{"formula": "SiSSe", "sg": "C2/m", "case": "-3% biaxial strain in the (001) plane", "xc": "SevenNet-0+D3(BJ) (machine-learned potential)", "mean atomic volume [A^3/atom]": 24.0}
{"formula": "MgZn2Te3", "sg": "P-4m2", "xc": "evGW0@PBEsol", "calculated bandgap energy [eV]": 2.64}